With TM, we obtain for Hf₂ZrNbS₈ (space group P3m1) a density of states within about 0.4 eV of the Fermi energy of 0.226 states/eV per atom.
With r2SCAN, we obtain for a sheet of InGeS₃ an IP of 6.60 eV.
Calculations on Ti₆CuTe₂ (space group P6̄2m) with PBEsol yield an atomic volume of 17.1 Å³/atom.
With HSE06, we obtain for As substituting for Si (4-fold site) in CaNiSi2 (space group C2/c) (1 in 16) a substitutional energy of -0.17 eV.
With PBEsol, we obtain for Ni substituting for Pd in Pd3Au3Ga2 (space group P-62m) (1 in 9) a density of states within about 0.4 eV of the Fermi energy of 0.386 states/eV per atom.
Calculations on a (100) film of SrMnRhGe₂ (thickness ≈ 8 Å, Cu substituted for the outermost Mn) with PBEsol yield a work function Φ of 3.66 eV.
Calculations on a BaSrCdPBi(100) slab (space group Cmc2₁) (6.9 Å thin film) with r2SCAN yield an IP of 3.54 eV.
Calculations on Cl replacing Te (6-fold site) in sulphotsumoite (Bi₃Te₂S) (sublattice concentration 1/12) with r2SCAN+D3(BJ) yield a unit-cell parameter a of 4.334 Å, a unit-cell edge length c of 23.69 Å, an average bond length at the dopant site (6 nearest neighbors) of 3.248 Å and a ΔV/V (per-atom volumes) of 0.064 %.
With TM, we obtain for a Ba₃O(110) slab (space group Cmme) (6.0 Å thin film) a density of states within about 0.2 eV of the Fermi energy of 1.383 states/eV per atom.
With PBEsol+U, we obtain for neutral interstitial O in Pd₅Cu₅B₂ (space group F4̄3m) (simulation box of 24 atoms) a density of states within about 0.4 eV of the Fermi energy of 0.306 states/eV per atom.
Calculations on a neutral missing Li atom in K₃LiIrO₄ (space group C2/c) (simulation box of 36 atoms) with PBEsol yield a net spin magnetic moment per cell of 11 μB and a largest on-site spin moment of 1.285 μB.
With LAK, we obtain for a neutral Li interstitial in RbMgBO3 (space group P213) (24-atom cell) a calculated largest energy gap near the Fermi level of 3.848 eV and a calculated occupied-unoccupied gap of 0.526 eV.